Calculations on the reaction GaOCl(g) + e⁻ → GaCl(g) + O⁻(g) with r²SCAN-D4//ωB97X-D3(BJ) (remark: not checked against measurements) yield a 0 K thermochemical limit for the reaction of 1.76 eV.
Calculations on [TiF4(H2O)2](aq) (singlet state, octahedral geometry) with B3LYP-D4/C-PCM with 12 explicit outer waters yield a mean Ti–F bond distance of 1.825 Å, a mean Ti–O(aqua) distance of 2.124 Å, a number of hydrogen bonds donated to outer-sphere water molecules of 4 and a number of H-bonds accepted by the solute from the outer waters of 1.
Calculations on gaseous i-C3F7 (name: heptafluoroisopropyl radical) with B2GP-PLYP-D3(BJ)//ωB97X-D3(BJ) (remark: not checked against measurements) yield a vertical IP of 10.91 eV, an electron affinity (vertical) of 1.53 eV and a vertical electron detachment energy of the anion of 3.32 eV.
With B2GP-PLYP-D3(BJ)//ωB97X-D3(BJ), we obtain for the gas-phase dissociative ionization e⁻ + ZnMe(hfac) → Zn(hfac)⁺ + CH3 + 2 e⁻ (hfac: hexafluoroacetylacetonato) (remark: not checked against measurements) a 0 K thermochemical limit for the reaction of 10.95 eV.
Calculations on initially clean a-HfO2 after O → 2 Cl exchange at 5.0 O sites per nm² (in-plane supercell area: 1.20 nm2) with RPBE//r²SCAN+rVV10 (remark: a rebuilt layer, which a real surface needn't reach; one patch of a glass that a learned potential made) yield a ΔV_vac relative to the unmodified surface, referenced to the bulk-like potential in the slab interior of 1.50 eV.
With transition-state theory on r²SCAN+rVV10, we obtain for the reaction N-H* + Mo(MeCp)(CO)2(NO) → N-Mo(CO)2(NO)* + MeCpH (Mo(MeCp)(CO)2(NO) = dicarbonyl(methylcyclopentadienyl)(nitrosyl)molybdenum) at a full inhibitor layer of acetylacetone (enol) (bound by Hacac + NH2* → C5H7O2* + NH3; 3.4 per nm²) on amorphous Si3N4 surface with 4.3 NH2 nm⁻² and 4.3 NH nm⁻² (lateral cell area 1.16 nm², under 10 Pa of gas) (remark: not checked against measurements; from a constrained structure, not a true saddle; its edge-sharing tetrahedra may be unusually reactive; one patch of a glass that a learned potential made; the final products' energy is unknown; the slab has a lower form; with estimated vibrations) a log10(r_net / s⁻¹) per site at 150 °C, competing reactions neglected of -63.1, a log10(r_net / s⁻¹) per site at 250 °C, competing reactions neglected of -51.5 and a log10(r_net / s⁻¹) per site at 350 °C, competing reactions neglected of -43.6.
Calculations on wurtzite GaN co-doped with Ca (8.33% of cation sites) and Ta (4.17% of cation sites) (zero pressure, one Ga42Ca4Ta2N48 SQS) with HSE06 (remark: the same calculation in r2SCAN+rVV10 missed its lab check) yield an ε_∞,⊥ of 5.23 and a high-frequency relative permittivity ε_∞ along c of 5.37.
Calculations on gaseous Zn(NHtBu) (name: (tert-butylamido)zinc) with ωB97M-V//ωB97X-D3(BJ) (remark: not checked against measurements) yield a vertical IP of 7.59 eV, an electron affinity (vertical) of 1.12 eV, an electron affinity (adiabatic) of 1.30 eV and a vertical electron detachment energy of the anion of 1.55 eV.